Q: What does r2SCAN+rVV10 give for lone copper adatom on suspended monolayer 1H-MoSe$_{2}$ with one oxygen dopant replacing an Se atom of the upper face (activated state for permeation through the membrane) (remark: the path crosses beside the opening)?
A: The structural deformation energy of the sheet is 2.58 eV.

Task: estimate the rev-vdW-DF2 result for one Au atom on free-standing monolayer 1H-TaS2 with O in place of one S of the upper face (at the transition state for passing through).
Answer: structural deformation energy of the sheet 5.12 eV